Simulation summary

crystal, system, functional, remark, result
H/Si(111), "reaction AsH3(g) + H* → AsH2* + H2(g) (exchange with a surface group; the two bonds swap partners) at a surface Si atom, simulation cell of area 1.15 nm²", HSE06-D3(BJ)//r2SCAN+rVV10, not checked against measurements, "reactant adsorption energy (negative if bound) -0.23 eV; reaction energy from separated reactants to separated products -0.55 eV; energy of the adsorbed products relative to the separated reactants, prior to desorption -0.61 eV; desorption energy of the gaseous byproduct 0.06 eV"
OH-terminated amorphous SiO2 (4.1 OH nm⁻²), "etch step (*O)SiF3 + FNO(g) → *ONO + SiF4(g) (FNO breaking the last Si-O back bond; once the site has reacted with 2 HF), Si site with initial Si-F bond lengths of 1.56, 1.57 and 1.57 Å and Si-O of 1.60 Å, cleavage of the 1.60 Å bond, 1.45 nm² surface cell", HSE06-D3(BJ)//r2SCAN+rVV10, "not checked against measurements; one patch of a glass that a learned potential made; one site of one small amorphous model; the surface is metastable, as it has a lower form", reactant adsorption energy (negative if bound) -0.33 eV; reaction energy from separated reactants to separated products 0.03 eV; ΔE (separated reactants → adsorbed products) -0.03 eV; desorption energy E_des of the volatile product 0.06 eV